r2SCAN+rVV10 predicts that a perovskite BaTiO$_{3}$/CaTiO$_{3}$ (111) superlattice (3/1 cation-layer stacking, stress-free) (remark: not checked against measurements) has an energy measured from the phase-separated perovskites 0.75 BaTiO$_{3}$ + 0.25 CaTiO$_{3}$ of 128.6 meV per formula unit.